Relaxed structures from a DFT study of these cases:
- an O vacancy with 2 N in place of 2 O beside it near the interface of amorphous SiO2 on amorphous InGaZnO4
- an O vacancy near the interface of amorphous SiO2 on amorphous InGaZnO4

They can include metastable forms and reference structures, such as a clean host or a free molecule. Learned potentials proposed many of the starting structures, and made any amorphous part.

A periodic cell (Ga20In20N2O147Si35Zn20, charge +2, net moment 2 μB), relaxed in r2SCAN:
244
Lattice="11 0 0 0 11 0 0 0 26.3236" pbc="T T T"
O 6.869 4.555 0.004
Si 9.281 10.138 0.112
O 7.587 10.017 0.225
O 6.682 1.926 0.418
O 4.6 10.334 0.388
O 9.734 0.598 0.485
O 1.569 7.511 0.543
O 4.613 3.807 0.574
Zn 0.48 5.836 0.591
Zn 8.793 2.19 0.68
O 2.065 2.607 0.742
Ga 6.259 0.202 0.792
O 1.881 10.466 0.799
In 5.445 5.829 0.937
O 9.591 6.032 1.107
O 6.787 7.427 1.183
O 9.987 9.082 1.157
Zn 2.967 4.019 1.927
Ga 0.836 8.893 1.855
In 8.73 7.606 2.067
In 1.726 1.132 2.164
O 9.085 3.211 2.279
O 1.054 4.874 2.273
Zn 4.45 9.594 2.465
O 6.07 10.989 2.586
O 4.306 5.54 2.671
O 2.464 8.621 2.852
Ga 10.654 3.802 2.962
O 3.38 0.095 3.19
O 6.04 3.083 3.164
O 10.763 7.665 3.176
O 0.603 10.491 3.157
O 3.157 2.702 3.353
O 0.555 2.284 3.585
Zn 7.855 2.666 3.628
Zn 3.505 7.133 3.571
In 4.918 1.436 3.788
Ga 5.561 4.715 3.817
O 8.089 8.698 3.821
Zn 0.682 6.115 3.944
O 4.981 8.39 3.941
O 7.07 5.817 4.014
Zn 7.244 10.452 4.087
Ga 2.15 10.047 4.159
O 8.486 0.939 4.383
O 10.214 4.77 4.546
Zn 6.605 7.596 4.646
In 10.618 0.745 4.708
O 2.361 6.31 4.897
Ga 2.426 2.414 5.023
In 9.884 8.399 4.951
O 5.704 0.065 5.328
O 1.855 0.698 5.421
O 4.821 4.896 5.485
O 7.285 3.295 5.632
O 4.281 2.272 5.742
In 8.245 5.232 5.662
O 2.693 9.158 5.665
Zn 4.766 9.282 5.78
O 10.839 9.971 5.824
O 0.194 7.148 6.139
O 1.853 3.737 6.21
Ga 3.126 5.137 6.199
Zn 10.855 3.867 6.257
O 8.588 7.318 6.319
O 10.184 2.022 6.356
In 8.032 1.445 6.471
Ga 1.914 7.689 6.482
O 6.065 7.985 6.614
Ga 5.577 3.617 6.704
Ga 4.669 0.881 6.942
O 8.239 10.376 6.907
O 9.517 4.939 7.335
In 2.022 10.638 7.322
O 3.155 6.577 7.361
Ga 7.581 8.726 7.514
O 4.275 10.184 7.529
O 6.097 1.827 7.638
O 6.644 5.017 7.607
Ga 10.108 6.807 7.633
Zn 10.054 10.045 7.621
O 4.05 4.108 7.888
Zn 5.289 6.669 7.894
O 3.042 1.357 8.081
O 1.61 8.718 8.149
Zn 10.448 1.861 8.366
O 8.5 2.324 8.437
Ga 2.556 3.082 8.433
O 0.328 0.149 8.546
O 9.39 8.36 8.53
Ga 7.951 4.129 8.648
O 0.708 3.329 8.799
O 0.483 6.25 8.802
O 6.945 9.2 9.216
Ga 6.747 1.571 9.402
In 2.367 7.097 9.405
O 4.471 7.604 9.426
In 4.811 9.605 9.523
Ga 10.882 4.763 9.661
Zn 4.882 4.325 9.865
O 9.029 4.942 9.894
O 6.598 3.367 9.976
Zn 0.947 9.745 10.022
O 5.284 0.547 10.222
O 3.239 3.082 10.251
O 2.837 10.164 10.445
In 8.686 9.073 10.488
O 3.448 5.633 10.581
O 6.325 6.037 10.638
O 7.835 0.879 10.733
In 3.192 1.118 10.786
O 10.36 10.348 11.041
O 1.462 8.091 11.128
Ga 8.005 5.803 11.267
O 0.533 5.008 11.373
Ga 4.798 6.758 11.365
Zn 2.355 4.287 11.536
O 9.197 7.222 11.563
Zn 6.597 10.78 11.637
O 9.747 2.485 11.679
Ga 10.683 0.962 11.855
In 7.665 2.68 11.921
O 1.371 1.714 12.036
O 4.677 8.571 11.984
O 7.357 9.092 12.147
In 0.266 6.99 12.412
Zn 10.16 4.139 12.519
O 8.167 4.569 12.585
O 3.657 0.763 12.831
O 5.825 2.363 12.811
In 2.731 8.972 12.773
O 4.552 6.07 13.103
Zn 8.562 8.053 13.354
Si 5.075 1.107 13.534
O 2.629 4.207 13.473
O 2.127 6.925 13.528
O 10.308 8.756 13.502
Ga 5.78 8.851 13.519
O 6.004 10.782 13.508
O 10.212 0.637 13.839
O 10.364 5.714 13.757
O 1.413 10.223 13.808
In 2.322 2.073 13.919
Si 3.206 5.731 13.921
Si 10.889 10.06 14.26
O 7.983 2.079 14.376
N 7.028 7.571 14.394
O 4.139 9.062 14.547
O 10.245 3.335 14.637
Si 9.511 1.874 14.817
O 4.643 1.786 14.939
In 6.265 3.075 15.082
Si 10.061 4.949 15.125
O 6.163 5.052 15.08
O 3.43 5.687 15.545
Si 7.098 6.246 15.577
O 1.846 1.835 15.835
N 8.553 5.359 15.814
O 10.379 9.931 15.797
Si 4.117 9.571 16.098
O 0.21 5.262 16.177
O 9.733 1.382 16.331
O 5.453 10.462 16.302
O 2.801 10.42 16.474
O 7.925 10.618 16.751
Si 9.521 10.839 16.832
O 4.563 3.714 16.909
O 6.666 7.023 16.93
Si 2.402 0.906 17.023
Si 3.655 5.087 17.021
O 4.303 8.333 17.103
Si 6.5 0.117 17.311
O 6.276 1.777 17.251
O 2.228 4.766 17.724
Si 0.675 5.247 17.708
Si 5.365 7.373 17.847
O 3.703 1.438 17.863
Si 4.906 2.478 17.91
O 4.523 6.005 18.041
O 1.257 0.838 18.149
O 0.526 6.768 18.26
O 10.012 10.558 18.327
O 10.714 4.268 18.552
O 6.288 10.69 18.85
Si 0.02 0.556 19.121
O 5.931 8.079 19.2
O 10.129 1.867 19.427
O 5.262 3.015 19.379
O 2.52 7.891 19.578
Si 1.044 7.232 19.712
Si 10.42 3.382 19.871
Si 5.805 9.556 19.908
O 4.235 9.749 20.247
O 3.157 4.117 20.501
O 0.093 8.312 20.454
O 0.534 10.909 20.488
O 1.153 5.902 20.614
Si 4.715 3.786 20.691
O 9.161 3.97 20.719
O 0.736 3.345 20.805
Si 3.284 8.588 20.83
O 5.458 5.21 20.916
Si 1.757 4.523 21.174
O 6.586 9.717 21.302
Si 0.636 9.563 21.357
O 4.086 7.443 21.641
O 2.17 9.258 21.783
O 4.929 2.879 22.003
Si 5.095 6.274 22.085
Si 8.812 3.898 22.299
O 6.488 6.952 22.489
O 7.507 2.99 22.552
O 10.821 9.764 22.714
O 1.913 4.737 22.758
Si 6.709 10.321 22.82
O 8.915 8.005 22.866
O 6.043 0.785 22.958
Si 6.08 2.385 23.024
O 8.548 5.37 22.964
O 8.307 10.562 23.027
O 10.13 3.371 23.065
Si 7.894 6.826 23.232
O 4.423 5.46 23.342
Si 9.415 9.46 23.4
Si 2.958 5.044 23.933
O 6.082 9.359 23.943
O 5.731 2.899 24.526
Si 10.554 3.433 24.627
O 0.721 2.334 24.835
O 2.974 3.676 24.811
O 2.464 6.344 24.78
O 7.65 6.87 24.849
O 9.631 9.485 24.996
O 2.859 9.111 25.143
O 2.99 0.939 25.234
O 10.911 4.929 25.211
O 9.131 3.187 25.408
Si 2.217 2.385 25.456
In 6.325 8.394 25.686
In 8.733 5.273 25.757
Si 2.796 7.592 25.762
Si 3.064 10.489 25.999
Si 5.91 3.239 26.094
O 4.36 7.348 26.267

A periodic cell (Ga20In20N2O147Si35Zn20, charge +2, net moment 2 μB), relaxed in r2SCAN:
244
Lattice="11 0 0 0 11 0 0 0 26.3236" pbc="T T T"
O 6.906 4.519 0.002
Si 9.345 10.076 0.095
O 4.76 10.254 0.094
O 7.651 9.967 0.194
O 9.814 0.538 0.446
O 6.744 1.873 0.419
O 1.603 7.447 0.508
Zn 8.861 2.117 0.578
O 4.67 3.736 0.588
Zn 0.497 5.775 0.563
Ga 6.288 0.138 0.73
O 2.183 2.471 0.746
O 2.091 10.378 0.817
In 5.453 5.785 0.935
O 9.597 5.995 1.013
O 6.702 7.449 1.147
O 10.048 9.026 1.142
Ga 0.958 8.745 1.847
In 8.687 7.567 1.882
Zn 3.029 3.877 1.96
O 9.091 3.233 2.139
In 1.874 0.988 2.195
O 1.105 4.733 2.183
O 6.034 10.814 2.503
O 4.319 5.424 2.669
Zn 4.6 9.41 2.686
Ga 10.725 3.625 2.832
O 2.729 8.475 2.826
O 10.987 7.5 3.049
O 0.726 10.262 3.148
O 6.03 2.863 3.192
O 3.483 10.961 3.345
O 0.487 2.048 3.376
Zn 7.875 2.47 3.367
O 3.168 2.574 3.457
O 8.18 8.584 3.638
Zn 3.698 7.012 3.728
Ga 5.563 4.537 3.779
Zn 7.393 10.306 3.839
O 7.016 5.675 3.861
Zn 0.829 5.936 3.857
In 5.011 1.242 4.006
Ga 2.237 9.837 4.144
O 8.552 0.854 4.2
O 5.147 8.268 4.264
O 10.383 4.54 4.47
In 10.626 0.648 4.678
In 9.981 8.231 4.728
Zn 6.847 7.459 4.841
O 2.43 6.17 4.914
Ga 2.53 2.246 5.155
In 8.426 4.977 5.259
O 6.177 10.94 5.29
O 4.777 4.627 5.438
O 1.707 0.62 5.455
O 7.288 3.228 5.643
O 2.681 9.057 5.707
O 8.605 6.994 5.809
O 10.58 9.87 5.76
O 4.222 1.912 5.926
O 0.194 7.042 6.035
Zn 4.995 9.35 5.983
In 7.827 1.242 6.287
O 1.838 3.598 6.3
Zn 10.825 3.66 6.292
Ga 3.171 5.046 6.266
O 10.013 1.885 6.35
Ga 1.888 7.569 6.476
Ga 5.647 3.582 6.738
O 6.233 8.033 6.952
O 9.421 4.823 7.212
In 1.986 10.531 7.274
O 3.037 6.465 7.421
Ga 9.974 6.693 7.413
O 8.226 10.609 7.502
Ga 4.488 1.037 7.648
O 6.13 1.898 7.629
Zn 10.078 9.827 7.617
O 4.226 10.219 7.591
O 6.537 4.981 7.715
O 3.958 3.947 7.837
Ga 7.517 8.949 7.876
O 1.5 8.676 8.115
O 2.703 1.331 8.263
Zn 10.249 1.674 8.342
Ga 2.274 3.133 8.302
O 9.191 8.164 8.271
Zn 5.679 6.722 8.373
Ga 8.015 4.156 8.461
O 0.265 0.032 8.561
O 8.432 2.348 8.672
O 0.439 3.292 8.726
O 0.382 6.235 8.669
In 2.278 7.088 9.351
Ga 6.753 1.6 9.464
O 4.338 7.743 9.473
Ga 10.778 4.807 9.583
O 6.878 9.274 9.595
O 4.993 0.811 9.689
Zn 4.631 4.25 9.731
O 8.932 5.04 9.812
In 4.772 9.712 9.799
O 6.349 3.393 10.005
O 2.91 3.218 10.144
Zn 0.857 9.789 10.058
O 6.328 6.331 10.403
In 2.939 1.258 10.645
O 3.426 5.67 10.56
O 2.759 10.238 10.701
In 8.431 9.721 10.861
O 7.541 0.877 11.037
Ga 8.015 6.142 11.058
O 1.388 8.136 11.061
O 10.324 10.58 11.141
O 0.393 5.123 11.313
Ga 4.764 6.838 11.294
Zn 2.213 4.402 11.518
O 9.094 7.569 11.541
In 7.449 3.121 11.735
O 4.792 8.686 11.941
Ga 10.598 1.183 11.958
O 9.462 2.581 11.954
O 1.215 1.988 12.081
O 8.076 4.939 12.444
In 0.21 7.102 12.388
Zn 10.005 4.318 12.471
O 3.579 1.244 12.624
In 2.742 9.065 12.698
O 7.633 9.622 12.793
Zn 7.537 0.536 13.042
O 5.92 2.582 13.012
O 4.554 6.158 13.036
O 2.557 4.368 13.438
Si 4.92 1.369 13.467
O 2.134 7.052 13.47
Zn 8.607 8.043 13.477
Ga 5.823 9.063 13.494
O 5.723 10.996 13.521
O 10.375 8.77 13.595
O 10.351 5.781 13.757
O 1.44 10.325 13.778
O 10.21 0.688 13.912
In 2.249 2.295 13.945
Si 3.208 5.854 13.872
N 6.952 7.58 14.329
Si 10.948 10.108 14.299
O 7.938 1.858 14.526
O 4.131 9.122 14.492
O 10.079 3.411 14.709
Si 9.513 1.899 14.918
O 4.426 1.961 14.896
O 6.203 5.036 15.047
Si 10.02 5.038 15.142
In 6.207 3.062 15.198
O 3.46 5.753 15.498
Si 7.048 6.298 15.535
O 1.715 1.903 15.831
N 8.534 5.491 15.834
O 10.436 9.992 15.841
Si 4.1 9.65 16.034
O 0.205 5.325 16.161
O 5.461 10.518 16.239
O 9.767 1.425 16.428
O 2.796 10.521 16.398
O 7.94 10.657 16.739
O 4.599 3.793 16.926
O 6.591 7.087 16.87
Si 9.542 10.864 16.878
Si 2.345 0.975 16.987
Si 3.65 5.151 16.983
O 4.258 8.432 17.07
O 6.239 1.82 17.187
Si 6.499 0.15 17.27
O 2.229 4.764 17.656
Si 0.681 5.267 17.689
O 3.647 1.528 17.818
Si 5.313 7.455 17.802
Si 4.879 2.522 17.908
O 4.464 6.096 18.014
O 1.235 0.829 18.14
O 0.581 6.779 18.267
O 9.992 10.556 18.378
O 10.716 4.282 18.523
O 6.255 10.755 18.807
Si 0.018 0.564 19.146
O 5.921 8.144 19.142
O 10.123 1.879 19.43
O 5.3 2.984 19.377
O 2.582 7.912 19.585
Si 1.114 7.235 19.718
Si 10.423 3.401 19.85
Si 5.827 9.605 19.88
O 4.274 9.788 20.287
O 3.179 4.042 20.46
O 0.153 8.309 20.451
O 0.558 10.919 20.502
O 1.241 5.897 20.607
Si 4.74 3.756 20.689
O 9.185 4.011 20.715
O 0.753 3.344 20.755
Si 3.335 8.605 20.849
O 5.444 5.2 20.881
Si 1.797 4.489 21.147
O 6.679 9.753 21.227
Si 0.679 9.564 21.359
O 4.135 7.454 21.65
O 2.212 9.273 21.791
O 4.975 2.863 22.004
Si 5.12 6.254 22.072
Si 8.856 3.891 22.3
O 6.541 6.887 22.436
O 7.551 2.977 22.532
O 1.961 4.647 22.732
O 10.861 9.737 22.711
O 8.95 7.97 22.846
Si 6.773 10.302 22.772
O 6.102 0.762 22.935
Si 6.132 2.36 23.019
O 10.194 3.342 23.017
O 8.59 5.339 23.031
O 8.364 10.538 23.019
Si 7.914 6.813 23.241
O 4.446 5.432 23.322
Si 9.457 9.42 23.393
O 6.138 9.283 23.829
Si 2.986 4.985 23.917
O 5.79 2.857 24.526
Si 10.604 3.388 24.588
O 2.446 6.29 24.723
O 0.766 2.297 24.842
O 3.015 3.63 24.814
O 7.638 6.872 24.847
O 9.693 9.42 24.98
O 2.868 9.041 25.075
O 3.013 0.87 25.153
O 10.943 4.88 25.178
O 9.156 3.133 25.32
Si 2.272 2.315 25.449
In 6.24 8.415 25.644
In 8.746 5.219 25.663
Si 2.808 7.53 25.704
Si 3.165 10.421 25.911
Si 5.966 3.189 26.101
O 4.363 7.255 26.188

A periodic cell (Ga20In20N2O147Si35Zn20, charge +2), relaxed in r2SCAN:
244
Lattice="11 0 0 0 11 0 0 0 26.3236" pbc="T T T"
O 4.824 10.288 0.032
Si 9.362 10.099 0.088
O 7.676 9.971 0.241
O 9.833 0.559 0.441
O 6.78 1.891 0.388
O 4.712 3.728 0.532
O 1.644 7.476 0.527
Zn 8.898 2.152 0.551
Zn 0.516 5.803 0.568
Ga 6.319 0.162 0.742
O 2.216 2.51 0.744
O 2.173 10.418 0.832
In 5.484 5.775 0.894
O 9.613 6.023 0.997
O 6.733 7.44 1.113
O 10.095 9.041 1.112
In 8.707 7.605 1.858
Ga 0.99 8.763 1.868
Zn 3.062 3.894 1.969
O 9.121 3.253 2.131
In 1.917 1.016 2.206
O 1.119 4.754 2.197
O 6.058 10.831 2.517
O 4.366 5.421 2.665
Zn 4.634 9.429 2.739
Ga 10.744 3.643 2.856
O 2.776 8.493 2.852
O 0.019 7.521 3.07
O 0.771 10.286 3.141
O 6.057 2.878 3.223
Zn 7.905 2.484 3.347
O 0.509 2.061 3.376
O 3.517 10.983 3.386
O 3.195 2.603 3.488
O 8.206 8.607 3.626
Zn 3.726 7.012 3.733
Ga 5.589 4.548 3.821
O 7.06 5.651 3.891
Zn 0.854 5.946 3.866
Zn 7.436 10.341 3.864
In 5.046 1.261 4.038
O 8.568 0.899 4.237
Ga 2.26 9.858 4.168
O 5.185 8.263 4.309
O 10.406 4.548 4.511
In 10.649 0.68 4.694
Zn 6.893 7.451 4.8
In 9.983 8.206 4.755
O 2.453 6.183 4.928
Ga 2.566 2.266 5.192
In 8.453 4.97 5.341
O 6.21 10.965 5.319
O 1.737 0.642 5.475
O 4.823 4.673 5.506
O 7.283 3.256 5.711
O 2.676 9.067 5.735
O 10.571 9.88 5.728
O 8.589 6.995 5.822
O 4.272 1.956 5.96
Zn 5.095 9.357 6.014
O 0.193 7.024 6.087
O 1.882 3.615 6.347
Ga 3.187 5.059 6.287
In 7.855 1.289 6.357
O 10.039 1.927 6.365
Zn 10.857 3.702 6.357
Ga 1.887 7.579 6.498
Ga 5.689 3.619 6.817
O 6.256 8.067 7.076
O 9.424 4.837 7.332
In 2.031 10.544 7.295
O 3.009 6.454 7.451
Ga 10.006 6.684 7.499
O 8.207 10.621 7.537
Zn 10.054 9.879 7.58
O 4.268 10.263 7.581
Ga 4.552 1.084 7.665
O 6.168 1.959 7.751
O 4.003 3.974 7.95
O 6.551 4.951 7.904
Ga 7.563 8.957 8.002
O 1.523 8.669 8.143
O 2.771 1.365 8.291
O 9.248 8.187 8.28
Zn 10.301 1.703 8.363
Ga 2.342 3.166 8.395
Zn 5.726 6.716 8.428
O 0.3 0.063 8.465
O 8.485 2.323 8.708
Ga 8.021 4.128 8.699
O 0.51 3.3 8.797
O 0.383 6.225 8.782
In 2.294 7.058 9.384
O 4.345 7.729 9.487
Ga 6.864 1.604 9.628
O 5.055 0.8 9.75
Ga 10.817 4.775 9.704
O 6.89 9.258 9.716
In 4.787 9.707 9.691
Zn 4.817 4.212 9.826
Zn 0.73 9.708 9.921
O 8.98 5.036 10.012
O 3 3.166 10.287
O 6.562 3.398 10.258
O 6.355 6.356 10.48
O 2.638 10.203 10.482
In 3.048 1.182 10.589
O 3.562 5.666 10.614
O 10.21 10.504 10.94
O 1.319 8.104 11.067
O 7.55 0.819 11.197
Ga 8.005 6.106 11.195
In 8.272 9.739 11.18
Ga 4.806 6.924 11.316
O 0.611 5.056 11.36
Zn 2.456 4.436 11.629
O 9.046 7.572 11.611
O 9.472 2.7 11.737
O 4.691 8.838 11.848
Ga 10.265 1.056 11.929
In 7.445 2.906 12.226
O 0.938 1.911 12.344
In 0.119 7.048 12.373
In 2.61 9.21 12.5
O 3.506 0.611 12.584
Zn 10.811 3.747 12.613
O 5.358 2.728 12.785
O 7.766 5.121 12.794
O 4.557 6.437 13.152
O 7.43 9.326 13.235
Si 4.723 1.343 13.384
Ga 5.594 9.417 13.35
O 9.712 0.12 13.511
O 2.759 4.609 13.546
O 2.052 7.285 13.539
O 5.879 0.262 13.604
O 10.435 5.57 13.641
Zn 8.492 7.699 13.64
O 10.285 8.463 13.834
O 1.212 10.277 13.752
Si 3.164 6.197 13.938
N 7.434 6.151 13.878
Zn 7.791 0.23 14.12
In 1.837 1.338 14.111
Si 10.67 9.971 14.22
O 8.01 2.201 14.256
O 4.078 9.238 14.426
In 4.557 3.895 14.49
O 3.885 1.906 14.673
O 10.576 3.258 14.663
Si 10.31 4.891 15.073
Si 9.052 2.832 15.32
Si 7.326 5.408 15.435
O 6.213 4.274 15.458
O 3.521 5.89 15.551
N 8.78 4.497 15.737
O 10.356 10.246 15.792
Si 4.187 9.518 16.042
O 1.529 1.391 16.081
O 0.359 5.508 16.103
O 5.355 10.612 16.188
O 7.834 10.868 16.339
O 9.469 1.758 16.456
O 6.97 6.634 16.516
Si 9.421 0.16 16.742
O 4.774 8.2 16.739
O 2.832 10.123 16.665
O 4.087 3.701 16.86
Si 3.64 5.269 17.081
Si 6.44 0.252 17.166
Si 2.312 0.59 17.226
O 6.108 1.839 17.216
Si 5.803 7.214 17.519
Si 0.631 5.473 17.691
Si 4.729 2.502 17.806
O 2.231 5.232 17.837
O 3.608 1.353 17.862
O 4.806 5.987 17.926
O 0.306 6.926 18.311
O 9.751 10.756 18.255
O 10.752 4.356 18.441
O 1.288 0.397 18.455
O 6.511 10.623 18.638
O 6.382 8.008 18.828
Si 10.858 0.528 19.186
O 5.13 3.111 19.238
O 10.18 1.981 19.299
O 2.506 7.843 19.467
Si 6.065 9.418 19.641
Si 1.007 7.281 19.72
Si 10.465 3.478 19.779
O 4.459 9.515 19.852
O 3.179 4.207 20.527
O 0.139 8.377 20.501
Si 4.733 3.824 20.629
O 1.121 5.94 20.604
Si 3.373 8.602 20.61
O 0.784 3.386 20.698
O 9.234 4.067 20.667
O 0.092 10.95 20.66
O 5.491 5.242 20.84
O 6.729 9.629 21.093
Si 1.757 4.569 21.16
O 2.317 9.521 21.446
Si 0.691 9.634 21.371
O 4.106 7.488 21.543
O 5.035 2.871 21.895
Si 5.105 6.301 22.01
Si 8.891 3.929 22.251
O 6.516 6.935 22.429
O 7.605 2.987 22.469
Si 6.903 10.273 22.61
O 6.223 0.742 22.719
O 1.881 4.719 22.751
O 9.002 7.952 22.818
O 0.063 9.594 22.844
O 8.516 10.505 22.784
Si 6.187 2.337 22.907
O 10.229 3.403 22.989
O 8.57 5.361 22.985
O 4.402 5.474 23.241
Si 7.912 6.84 23.205
Si 9.546 9.398 23.35
O 6.323 9.334 23.772
Si 2.965 5.034 23.894
O 5.823 2.768 24.442
Si 10.634 3.433 24.563
O 2.462 6.334 24.729
O 0.794 2.342 24.833
O 3.033 3.672 24.784
O 7.655 6.901 24.815
O 9.629 9.469 24.949
O 3.041 0.911 25.145
O 2.897 9.078 25.075
O 10.965 4.923 25.168
O 9.19 3.164 25.294
Si 2.301 2.359 25.442
In 8.771 5.258 25.632
In 6.285 8.455 25.605
Si 2.841 7.566 25.71
Si 3.214 10.462 25.902
Si 5.993 3.178 26.01
O 6.912 4.529 26.198
O 4.401 7.282 26.171

A periodic cell (Ga20In20N2O147Si35Zn20, charge +2), relaxed in r2SCAN:
244
Lattice="11 0 0 0 11 0 0 0 26.3236" pbc="T T T"
Si 9.257 10.124 0.107
O 7.563 10.002 0.216
O 4.585 10.331 0.369
O 9.703 0.583 0.497
O 6.671 1.938 0.458
O 1.532 7.517 0.541
O 4.583 3.792 0.604
Zn 0.452 5.833 0.565
Zn 8.781 2.182 0.716
O 2.028 2.603 0.731
Ga 6.253 0.202 0.766
O 1.868 10.456 0.789
In 5.421 5.818 0.923
O 9.564 6.024 1.089
O 6.754 7.423 1.2
O 9.968 9.07 1.154
Ga 0.822 8.89 1.841
Zn 2.956 4.012 1.906
In 1.728 1.127 2.147
In 8.717 7.594 2.065
O 9.087 3.243 2.284
O 1.064 4.894 2.261
Zn 4.45 9.594 2.412
O 6.08 10.987 2.561
O 4.317 5.541 2.685
O 2.448 8.61 2.843
Ga 10.664 3.822 2.954
O 0.609 10.487 3.144
O 3.389 0.086 3.154
O 6.057 3.105 3.168
O 10.763 7.658 3.182
O 3.168 2.692 3.321
O 0.559 2.293 3.548
Zn 3.506 7.134 3.543
Zn 7.872 2.704 3.64
In 4.93 1.442 3.735
Ga 5.582 4.732 3.825
O 8.118 8.707 3.826
Zn 0.73 6.129 3.925
O 4.977 8.4 3.882
O 7.104 5.826 4.006
Zn 7.272 10.47 4.048
Ga 2.165 10.039 4.133
O 8.516 0.952 4.36
O 10.239 4.809 4.54
Zn 6.601 7.609 4.559
In 10.652 0.75 4.675
O 2.392 6.341 4.919
Ga 2.467 2.425 5.005
In 9.925 8.402 4.963
O 5.709 0.07 5.274
O 1.901 0.705 5.381
O 4.867 4.936 5.514
O 7.347 3.326 5.619
O 4.332 2.312 5.702
In 8.276 5.276 5.673
O 2.709 9.166 5.657
Zn 4.789 9.292 5.707
O 10.879 9.988 5.815
O 1.877 3.764 6.14
Zn 10.898 3.894 6.22
Ga 3.149 5.126 6.191
O 0.25 7.186 6.2
O 10.268 2.041 6.317
In 8.119 1.466 6.434
O 8.642 7.342 6.361
Ga 1.982 7.695 6.511
O 6.086 7.984 6.52
Ga 5.633 3.627 6.707
Ga 4.72 0.892 6.868
O 8.28 10.386 6.898
In 2.068 10.658 7.276
O 9.573 4.963 7.351
O 3.207 6.549 7.387
Ga 7.615 8.711 7.439
O 4.327 10.187 7.462
O 6.173 1.809 7.561
O 6.726 5.039 7.586
Zn 10.098 10.078 7.617
Ga 10.192 6.816 7.691
Zn 5.327 6.642 7.761
O 4.133 4.099 7.933
O 3.136 1.35 8.027
O 1.779 8.731 8.22
Zn 10.565 1.879 8.329
O 8.616 2.335 8.369
O 0.417 0.154 8.514
Ga 2.703 3.031 8.548
O 9.53 8.393 8.541
Ga 8.071 4.137 8.605
O 0.852 3.306 8.842
O 0.564 6.208 8.858
O 6.982 9.084 9.135
Ga 6.843 1.513 9.289
In 2.447 7.035 9.448
O 4.574 7.613 9.378
In 4.896 9.645 9.404
Ga 10.994 4.704 9.728
O 6.746 3.311 9.872
O 9.136 4.845 9.95
Zn 5.048 4.283 9.974
Zn 1.151 9.728 10.017
O 5.392 0.528 10.158
O 3.404 3.071 10.346
In 8.812 9.114 10.424
O 7.996 0.702 10.495
O 3.025 10.163 10.646
O 6.441 5.901 10.718
O 3.654 5.682 10.754
O 10.577 10.322 11.015
In 3.48 1.125 11.052
Ga 5.034 6.936 11.123
O 1.577 8.033 11.154
Ga 8.149 5.749 11.329
O 0.664 4.977 11.438
O 10.028 2.482 11.494
O 9.29 7.176 11.536
Zn 2.504 4.309 11.612
Zn 6.683 10.812 11.636
In 7.952 2.502 11.653
Ga 10.912 0.926 11.79
O 7.553 9.181 12.014
O 1.577 1.683 12.073
O 4.821 8.439 12.135
O 6.017 2.17 12.358
In 0.296 6.974 12.433
Zn 10.306 4.059 12.587
O 8.147 4.375 12.563
In 2.838 8.915 12.764
O 3.876 0.982 13.157
Zn 8.58 8.148 13.348
O 2.277 6.817 13.481
O 10.414 8.726 13.453
O 6.111 10.788 13.525
Si 5.434 1.277 13.601
O 2.714 4.155 13.564
O 4.727 6.01 13.722
Ga 5.837 8.905 13.735
O 10.462 0.627 13.762
O 10.302 5.707 13.762
O 1.544 10.147 13.838
O 8.209 1.924 13.926
In 2.318 2.044 14.003
Si 3.125 5.63 14.187
Si 0.002 10.012 14.231
In 6.958 3.603 14.434
N 7.099 7.745 14.426
O 10.246 3.339 14.595
O 5.67 5.375 14.647
O 4.119 9.082 14.592
Si 9.621 1.81 14.659
O 5.488 2.23 14.882
Si 9.779 4.954 15.098
N 8.114 5.124 15.411
Si 6.938 6.402 15.392
O 10.36 9.927 15.72
O 3.122 5.64 15.78
O 1.968 1.891 15.924
Si 4.07 9.594 16.147
O 9.684 1.361 16.192
O 10.814 5.306 16.261
O 5.356 10.562 16.307
O 2.728 10.408 16.536
O 7.871 10.622 16.683
Si 9.463 10.828 16.741
O 6.384 6.721 16.887
Si 2.411 0.903 17.123
O 4.369 3.709 17.08
O 4.279 8.346 17.131
Si 3.401 4.997 17.244
Si 6.468 0.115 17.334
O 6.284 1.73 17.477
O 1.916 4.682 17.823
Si 0.393 5.26 17.755
O 3.724 1.37 17.948
Si 5.213 7.257 17.874
Si 4.909 2.462 17.971
O 1.208 0.908 18.185
O 4.211 6.023 18.2
O 9.981 10.583 18.235
O 0.369 6.792 18.294
O 10.414 4.33 18.623
O 6.333 10.487 18.815
Si 10.934 0.576 19.095
O 5.865 7.924 19.214
O 10.017 1.864 19.415
O 5.216 2.997 19.464
O 2.412 7.899 19.582
Si 0.942 7.236 19.731
Si 10.253 3.374 19.907
Si 5.778 9.425 19.886
O 4.208 9.688 20.2
O 3.057 4.082 20.51
O 0.004 8.313 20.491
O 0.417 10.91 20.465
O 1.073 5.908 20.631
Si 4.621 3.772 20.732
O 0.603 3.367 20.797
O 8.997 3.908 20.79
Si 3.212 8.587 20.815
O 5.354 5.204 20.947
Si 1.658 4.514 21.17
O 6.525 9.607 21.305
Si 0.563 9.582 21.35
O 3.996 7.446 21.66
O 2.111 9.31 21.753
O 4.811 2.892 22.072
Si 5.013 6.281 22.101
Si 8.702 3.858 22.371
O 6.422 6.932 22.51
O 7.4 2.965 22.662
O 10.756 9.78 22.715
O 1.837 4.718 22.759
Si 6.628 10.272 22.795
O 5.948 0.736 22.88
O 8.866 7.98 22.872
Si 5.963 2.33 23.049
O 8.471 5.34 23.043
O 8.222 10.529 23.031
O 10.046 3.334 23.093
Si 7.828 6.817 23.251
O 4.351 5.473 23.367
Si 9.354 9.447 23.394
Si 2.882 5.041 23.929
O 5.998 9.35 23.954
O 5.606 2.763 24.576
Si 10.512 3.41 24.64
O 0.683 2.311 24.829
O 2.92 3.683 24.821
O 2.39 6.342 24.784
O 7.602 6.889 24.872
O 9.595 9.478 24.99
O 2.835 9.102 25.132
O 2.96 0.934 25.224
O 10.88 4.912 25.203
Si 2.179 2.377 25.445
O 9.104 3.177 25.448
In 8.695 5.267 25.737
In 6.279 8.392 25.693
Si 2.756 7.586 25.755
Si 3.042 10.483 25.98
Si 5.861 3.212 26.101
O 6.805 4.551 26.247
O 4.315 7.333 26.272
